Crystal, Space group, Case, Theory, Remark, Result
AlSiTe3, "P-31m, No. 162", hole-type charge carriers, r2SCAN with spin–orbit coupling, "The undoped crystal's own electrons and holes change the coefficient by 10 μV/K or more up to 10¹⁸ per cm³ at 900 K, and the second set's often at heavier doping and lower temperature too. Those values hang on the gap, and on giving electrons and holes the same relaxation time. r2SCAN usually makes a gap too narrow. HSE06 gives these bands a gap of 1.47 eV", highest power factor over relaxation time (300 K) 19 ×10¹⁰ W/(m K² s); highest power factor over relaxation time (600 K) 42 ×10¹⁰ W/(m K² s); highest power factor over relaxation time (900 K) 58 ×10¹⁰ W/(m K² s)
Zn3GaRhO6, "R3m, No. 160", -, r²SCAN, -, elastic constant (C11) 278 GPa; elastic constant (C12) 161 GPa; elastic constant (C13) 125 GPa; elastic constant (C33) 282 GPa; elastic constant (C44) 43.3 GPa; elastic constant (C14) -2.5 GPa
silver hexafluorogermanate (Ag2GeF6), "P21/c, No. 14", electron carriers, r2SCAN with spin–orbit coupling, -, highest power factor over relaxation time (300 K) 3.0 ×10¹⁰ W/(m K² s); highest power factor over relaxation time (600 K) 8.5 ×10¹⁰ W/(m K² s); highest power factor over relaxation time (900 K) 15 ×10¹⁰ W/(m K² s)
ZnInGaTe4, I-4, at 300 K, r2SCAN+rVV10, -, lattice thermal conductivity within one 100 nm grain (a) 2.1 W/(m K); lattice thermal conductivity within one 100 nm grain (b) 2.1 W/(m K); lattice thermal conductivity within one 100 nm grain (c) 2.5 W/(m K)
Sc2O2Se, "P63/mmc, No. 194", for T = 300 K, r²SCAN, -, frequency below which heat is carried (50%) 111 cm-1; frequency below which heat is carried (90%) 232 cm-1
SrCa5Te6, C2/m, -, r2SCAN+rVV10, -, mean on site force constant (Sr) 76 N/m; mean on site force constant (Ca) 61 N/m; mean on site force constant (Te) 73 N/m
La3V2N6, "I4/mmm, No. 139", -, r²SCAN, -, "rms displacement at 298 K (La, c) 0.063 Å; rms displacement at 298 K (La, perpendicular to c) 0.066 Å; rms displacement at 298 K (V, c) 0.057 Å; rms displacement at 298 K (V, perpendicular to c) 0.063 Å; rms displacement at 298 K (N, c) 0.077 Å; rms displacement at 298 K (N, perpendicular to c) 0.077 Å"
Rb2KHoF6, P21/c, -, r²SCAN, -, vibrational free energy (50 K) 32 meV/atom; vibrational free energy (100 K) 27 meV/atom; vibrational free energy (200 K) 5 meV/atom; vibrational free energy (298 K) -28 meV/atom; vibrational free energy (600 K) -170 meV/atom; vibrational free energy (1000 K) -418 meV/atom
zircon-type lutetium orthovanadate, -, electron carriers, r2SCAN with spin–orbit coupling, -, Seebeck coefficient at 300 K (doping 1e+18 per cm³) -517 μV/K; Seebeck coefficient at 300 K (doping 1e+19 per cm³) -321 μV/K; Seebeck coefficient at 300 K (doping 1e+20 per cm³) -142 μV/K; Seebeck coefficient at 300 K (doping 1e+21 per cm³) -38 μV/K
GaVF6, R-3, -, r2SCAN+U and HSE06, -, highest polar longitudinal frequency 686 cm-1
samarium oxyfluoride (SmOF), "Pnma, No. 62", -, r²SCAN, -, mean phonon frequency (Sm) 148 cm-1; mean phonon frequency (O) 439 cm-1; mean phonon frequency (F) 233 cm-1
UFe4Al8, "I4/mmm, No. 139", -, PBEsol, -, "plasma energy (carriers by spin, majority) 1.2 eV; states at Fermi level (carriers by spin, majority) 0.66 per eV per atom; electron phonon coupling lambda (carriers by spin, majority) 0.24; transport electron phonon coupling (carriers by spin, majority) 0.25; plasma energy (carriers by spin, minority) 1.8 eV; states at Fermi level (carriers by spin, minority) 0.25 per eV per atom"